Crystal, Space group, Case, Method, "Bond distance r_Cd–Te (bond with the largest elongation, shear strain 35%) [angstrom]", "Bond distance r_Cd–Te (bond with the largest elongation, shear strain 36.8%) [angstrom]", "Bond distance r_Cd–Te (bond with the largest elongation, shear strain 38.5%) [angstrom]"
CdTe, F-43m, "in shear on (001) along [110], other stresses relaxed", r2SCAN, 3.113, 3.181, 3.407